First-principles data

Formula & Space group & Functional & Remark & Formation energy per atom [eV per atom] \\
\hline
PbB2SiO6 & R-3 & PW91 & doubtful: it includes the strain energy of another functional's geometry & -2.24 \\
Ru4IrNi3 & Fmm2 & DFT (PBEsol) & - & 0.12 \\
Ti4VN5 & R-3m & PET-OMat-S (machine-learned potential) & - & -1.63 \\
Ge2Si3C3Sn2 & R3m & rev-vdW-DF2 & - & 0.40 \\